{"formula": "4H-silicon carbide", "case": "P_C–V_C complex, 4H polytype, charge +2, spin 1/2, on the quasi-cubic site of C and the quasi-cubic site of C, about C1 symmetry, nucleus: Si with 3 C at 1.84 to 1.88 Å, 3.23 Å from the atom with the most spin", "xc": "DD-PBE0 on HSE06 geometries", "∫(ρ↑ − ρ↓) dV over the atom's Voronoi cell [electrons]": 0.177}
{"formula": "low quartz (silicon dioxide)", "case": "C_O–P_Si complex, charge +1, spin 1, about C1 symmetry, nucleus: Si with 3 O at 1.60 to 1.61 Å and 1 C at 1.82 Å, 1.82 Å from the atom with the most spin", "xc": "PBEsol on HSE06 geometries", "∫(ρ↑ − ρ↓) dV over the atom's Voronoi cell [electrons]": 0.022}
{"formula": "monoclinic hafnium dioxide", "case": "point defect Au_i, charge +2, spin 1/2, about Ci symmetry, nucleus: Hf with 7 O at 2.02 to 2.26 Å and 1 Au at 2.61 Å, 2.61 Å from the atom with the most spin, mean of 2 alike", "xc": "PBEsol on HSE06 geometries", "remark": "this charge is never the stable one", "∫(ρ↑ − ρ↓) dV over the atom's Voronoi cell [electrons]": -0.005}
{"formula": "beta-silicon nitride", "case": "C_Si–V_N complex, charge 0, spin 1/2, on the N site with 3 Si at a mean 1.73 Å, about Cs symmetry, nucleus: Si with 3 N at 1.76 to 1.79 Å, 3.34 Å from the atom with the most spin", "xc": "PBEsol on HSE06 geometries", "∫(ρ↑ − ρ↓) dV over the atom's Voronoi cell [electrons]": 0.018}